| crystal | symmetry | method | remark | net spin moment [μB/atom] |
|---|---|---|---|---|
| Nd2Fe4Co13 | R3m, rhombohedral | DFT (r2SCAN) | 4f moments left out | 1.70 |
| Mg8V5O16 | P1, triclinic | DFT (r2SCAN) | - | 0.03 |